1. Cd3Hg2ZnTe6 [Pm, monoclinic], neutral Te self-interstitial, 24-atom simulation cell, with respect to the elemental phases: TPSS (remark: doubtful: it includes the strain energy of another functional's geometry) E_f 1.36 eV
2. Zr3PtNi2Zn3 [P31m, trigonal], neutral vacant Zr site, 27-atom simulation cell, with respect to the elemental phases: r2SCAN E_f 2.47 eV
3. Hf7ZrN8 [P-1, triclinic], neutral vacant Hf site (site 4 of 4), 32-atom simulation cell, with respect to the elemental phases: PBEsol E_f 2.29 eV
4. Ti5Ru6Al [Immm, orthorhombic], neutral vacant Ti site (site 1 of 3), 24-atom simulation cell, with respect to the elemental phases: MS-PBEl (remark: doubtful: it includes the strain energy of another functional's geometry) E_f 5.39 eV
5. Sc12ZrAl3 [P4/mmm, tetragonal], neutral vacant Al site (site 2 of 2), 32-atom simulation cell, with respect to the elemental phases: PET-OMat-S (machine-learned potential) E_f 2.96 eV
6. CdZn3Se3Te [R3m, rhombohedral], neutral Zn on the Te site, 32-atom simulation cell, with respect to the elemental phases: HSE06 (remark: doubtful: it includes the strain energy of another functional's geometry) E_f 4.01 eV
7. Hf2TiVO8 [Pmmm], neutral Hf vacancy (site 2 of 2), 36-atom cell, from the pure elements: PBEsol E_f 10.70 eV
8. Cd3STe2 [Imm2, orthorhombic], neutral vacant S site, 30-atom simulation cell, with respect to the elemental phases: PET-OMat-S+D3(BJ) (machine-learned potential) E_f 2.57 eV